rhombohedral potassium niobium oxide (R3m), In<sub>Nb</sub>, 1/7 substitution / WC (remark: doubtful: it includes the strain energy of another functional's geometry) / ΔE<sub>sub</sub>: 8.00 eV
Mg<sub>7</sub>In<sub>2</sub> (P-31m), (11-20) face, 8.3 Å thick / DFT (r2SCAN) / mean NN distance: 2.926 Å / slab thickness d between the centres of the outermost atoms: 5.983 Å / shortest interatomic distance: 2.903 Å
Pd<sub>13</sub>Sn<sub>2</sub> (P-1) / DFT (PBEsol) / mean density of states in a window of roughly ±0.4 eV centred on E<sub>F</sub>: 1.020 states/eV per atom
ordered CdSe<sub>0.625</sub>Te<sub>0.375</sub> (P3m1), neutral Vac<sub>Cd</sub> (site 2 of 8), simulation box of 48 atoms / DFT (r2SCAN) / mean outward relaxation of the nearest neighbours around the defect: -0.313 Å / displacement d<sub>max</sub> of the most displaced host atom: 0.325 Å